Calculations on triclinic LaAu₉Zn₃ (space group P1̄) with hybrid DFT (HSE06) yield a density of states within about 0.4 eV of the Fermi level of 0.294 states/eV per atom.